- WMoS₄, atomically thin sheet, uniaxially strained in-plane by +2%, normal to a shortest lattice vector: DFT (PBEsol) VBM depth below vacuum 5.86 eV